GeO8Si3 (#5) by rigid-ion Morse (force field) => volume per atom 14.5 Å³/atom